Computed values

According to r2SCAN molecular dynamics, one impact of a neutral 25 eV Ar atom on initially clean Si(100)-p(2×2) buckled-dimer surface with F at a coverage of 8.5 × 10¹⁴ cm⁻² (perpendicular incidence, path 0.78 Å from F lying 1.4 Å above the top and 0.24 Å from Si lying 0.1 Å below the top, slab temperature 0 K) (remark: not checked against measurements; one trajectory, not a mean) has a broken-bond count in the slab among the atoms that remain, after relaxation of 3 and a count of newly formed bonds among the remaining slab atoms after relaxation of 3.